Computed values

- missing O atom with 2 F atoms added, near the boundary of amorphous La2O3 on amorphous HfO2, 0.5 Å from interface 1 on the amorphous HfO2 side: HSE06 hybrid DFT (remark: one site in one model; a lower structure may be missing; includes a wider rearrangement of the stack; its depth differs with its charge; not checked against measurements) binding energy (positive if bound) relative to 2 separate atoms of interstitial F 5.8 Å into the amorphous HfO2 (Fermi level at the VBM of amorphous La2O3) 7.41 eV